compound; symmetry; case; method; remark; result
H2GaCl5; P1; -; r2SCAN+D3(BJ); doubtful; direction-averaged hole mass mh (harmonic mean) 2.358 m_0
NiPt3O8; P-3m1; -; r²SCAN; -; direction-averaged hole mass mh (harmonic mean) 2.332 m_0
Ge2SSe; Pmn2_1; +0.8% biaxial strain in the (010) plane; rev-vdW-DF2; -; "direction-averaged hole mass mh (harmonic mean) 0.341 m_0; energy difference ΔE with respect to the unstrained lattice 0.717 meV/atom; average of the two in-plane principal stresses (tension taken as positive) 0.750 GPa"
Al3N2As; R32; -; r2SCAN+rVV10; doubtful; direction-averaged hole mass mh (harmonic mean) 1.013 m_0
C10H6S2; P-1; at 1.5 GPa; HSE06+D3; doubtful; direction-averaged hole mass mh (harmonic mean) 2.729 m_0
Cs2SnCl2At2; I4/mmm; -; PBEsol; -; "direction-averaged hole mass mh (harmonic mean) 0.260 m_0; VRH shear modulus G 4.27 GPa; isotropic Young's modulus in the Voigt–Reuss–Hill (VRH) scheme 11.68 GPa; stiffness matrix element C11 37.58 GPa; stiffness matrix element C12 9.88 GPa"
Mg2PbZnTe4; Pm; -; GLLB-SC; doubtful; direction-averaged hole mass mh (harmonic mean) 0.415 m_0
SiH3Br; Cmc21; -; LDA; -; direction-averaged hole mass mh (harmonic mean) 0.970 m_0
Li2ZnGeS4; Ama2; -; BEEF-vdW; -; direction-averaged hole mass mh (harmonic mean) 0.793 m_0
C4H10N4O2; P-1; at 2 GPa; r2SCAN+D3(BJ); doubtful: the cell may not be fully relaxed; direction-averaged hole mass mh (harmonic mean) 7.149 m_0
C18H10Cl2O2S2; P-1; at 1 GPa; rVV10; doubtful; direction-averaged hole mass mh (harmonic mean) 4.139 m_0
alpha-CF4; -; at 6 GPa; rVV10; doubtful; direction-averaged hole mass mh (harmonic mean) 5.758 m_0